DFT results

crystal; symmetry; system; functional; remark; result
MgNiP; P63/mmc; selenium-for-phosphorus substitution (Se_P), 1 in every 8 substituted; r²SCAN; -; ΔE_sub 0.15 eV
Y4Ag; I4/mmm; (101) face, d_slab = 10.4 Å; WC; -; work function φ 2.27 eV
PbCdSe2; R3m; neutral Pb vacancy, 28-atom cell; r2SCAN+rVV10; -; "average displacement of first-nearest-neighbor atoms away from the defect site -0.318 Å; largest host-atom relaxation distance 0.352 Å"
Sc3IrO6; R-3; neutral scandium-site vacancy (V_Sc), 40-atom simulation cell; DD-RSH-CAM; doubtful; theoretical largest eigenvalue gap in the neighborhood of the Fermi level 2.413 eV
Ca6HfS8; Fm-3m; -; r²SCAN; -; "cell parameter a 11.31 Å; ρ 3.102 g cm⁻³; average nearest-neighbor distance 2.710 Å; average nearest-neighbor distance around S (CN = 5) 2.796 Å"
Zr2TiGeO8; Cmm2; neutral zirconium-site vacancy (V_Zr) (site 2 of 2), 24-atom supercell, referenced to the pure elements; PET-OMat-S (machine-learned potential); -; energy of formation 15.15 eV
Y2ZnAl; P4/mmm; -; r²SCAN; -; theoretical energy band gap 0.00 eV
Cd4Hg2S5Te; C222; neutral antisite sulfur on the mercury sublattice (S_Hg), 24-atom simulation cell; r2SCAN+D4; -; "theoretical largest eigenvalue gap in the neighborhood of the Fermi level 1.053 eV; theoretical occupied-unoccupied gap 1.053 eV"
Mn2CrCGe; I4/mcm; (100) face, d_slab = 5.2 Å; HSE06; doubtful; work function φ 3.85 eV
ZrHg; P4/mmm; -; r2SCAN+rVV10; -; electronic density of states near the Fermi level (within about 0.4 eV) 0.894 states/eV per atom
Ba3NF3; P21/m; -; PET-MAD-S 1.6 (machine-learned potential); -; B_0 46 GPa
Ti3Se; Cmcm; (010) face, d_slab = 14.1 Å; r²SCAN; -; electronic density of states near the Fermi level (within about 0.2 eV) 0.990 states/eV per atom
FeW3; Fm-3m; -; EAM (force field); without LO-TO splitting; highest-frequency Γ mode without LO–TO splitting 228 cm^-1
Ga5AlN5P; Cm; neutral nitrogen-site vacancy (V_N) (site 3 of 5), 36-atom supercell, referenced to the pure elements; HSE06; doubtful: it includes the strain energy of another functional's geometry; energy of formation 2.69 eV
CdSn3Te4; P4/mmm; -; TASK; -; electronic density of states near the Fermi level (within about 0.2 eV) 0.087 states/eV per atom
CdHg3Se2Te2; R3m; (11-20) face, d_slab = 11.2 Å; LDA; -; theoretical energy band gap 0.50 eV